Crystal  Symmetry  System  Functional  Result  measured
MoRu  P-3m1  -  optB88-vdW  calculated bandgap energy 0.00 eV  Mo0.5Ru0.5 (alloy): band gap = 0 eV (a metal, no gap)
1T-NbSe2  P-3m1  -1% biaxial strain in the (0001) plane  PBE+D3(BJ)  out-of-plane strain normal to (0001) 0.511 %  -
CoNiO3  R-3  -1.5% biaxial strain in the (0001) plane  DFT (PBEsol)  net magnetic moment μ 0.20 μB per atom  -
YGaInN3  P3m1  -  DFT (PBEsol)  effective mass of electrons 0.15 mₑ  -
O6 Te1 W1  P4mm  -  HSE06@PBE  calculated bandgap energy 1.95 eV  -
W6CdSiSe6  P-6  -  GFN1-xTB (tight binding)  V/N 20.3 Å3/atom  -
Ba<sub>4</sub>InNbO<sub>8</sub> (barium indium niobium oxide)  C2/m  +1% biaxial strain in the (100) plane  DFT (PBE)  E(ε) − E(0) 1.509 meV per atom; direction-averaged in-plane stress σ<sub>ip</sub> (positive for tension) 1.597 GPa  -
N8 Si3 Zr3  R3  +2.4% biaxial strain in the (0001) plane  DFT (PBEsol)  a-axis lattice constant 9.402 angstrom; c-axis length 6.622 angstrom; density 4.619 g/cc; ⟨d<sub>NN</sub>⟩ 1.816 angstrom; distance from silicon to the closest atom in its first coordination shell 1.722 angstrom; longest Si–neighbour distance in the first coordination sphere 1.853 angstrom  -